First-principles data

Calculations on the surface reaction cyclo[CH2CH2CH2CH2CH](ads) → cyclo[CH2CH2CH2CHCH](ads) + H(ads) on Ru(10-11) with RPBE//rev-vdW-DF2 (remark: not checked against measurements) yield a reaction energy (each species adsorbed separately) of -0.60 eV.